Simulation summary

Compound; Space group; Theory; Result
Mn2BaP2; #139; r2SCAN+rVV10; "density 4.90 g/cm³; energy above competing phases -213 meV/atom; cohesive energy 4.31 eV/atom"
Ca2RuIn; C2/m; r²SCAN; "density 4.30 g/cm³; energy above competing phases 164 meV/atom; cohesive energy 3.40 eV/atom; states at Fermi level 0.55 per eV per atom"
WTi2O6; #58; r2SCAN+U; "density 6.38 g/cm³; energy above competing phases 10 meV/atom"
Zr3CsF13; #166; r2SCAN+rVV10; "density 4.34 g/cm³; energy above competing phases 37 meV/atom; cohesive energy 5.75 eV/atom"
MoSrSiO6; #2; r²SCAN; "density 3.79 g/cm³; energy above competing phases 46 meV/atom; cohesive energy 6.05 eV/atom"
TaHgF6; #2; rev-vdW-DF2; "density 5.64 g/cm³; energy above competing phases -8 meV/atom"
Sb2SiSe5; #11; r2SCAN+rVV10; "density 4.96 g/cm³; energy above competing phases 31 meV/atom; cohesive energy 3.33 eV/atom"
Hf2Si3Bi2; P-1; r2SCAN+rVV10; "density 9.31 g/cm³; energy above competing phases 89 meV/atom; cohesive energy 5.12 eV/atom; states at Fermi level 0.35 per eV per atom"